Simulation summary

r2SCAN+rVV10 gives As incorporated on the Se sublattice (site 2 of 5) in ordered NbMoS1.5Se2.5 (P3m1, no. 156) (substituted fraction x = 1/15) a substitution energy of 1.5 eV.
DFT-LDA gives As incorporated on the C sublattice (next to 1 Si) in SnSi4C3Ge2 (P3m1, no. 156) (substituted fraction x = 1/9) (remark: doubtful: it includes the strain energy of another functional's geometry) a substitution energy of 1.1 eV.
r2SCAN+rVV10 predicts that Ga incorporated on the Nb sublattice in rhombohedral potassium niobium oxide (R3m, no. 160) (substituted fraction x = 1/9) has a substitution energy of 7.7 eV.
r2SCAN+SOC gives Sn incorporated on the Ge sublattice in Rb2CdGe (Cmcm, no. 63) (substituted fraction x = 1/8) (remark: doubtful: it includes the strain energy of another functional's geometry) a substitution energy of -0.3 eV.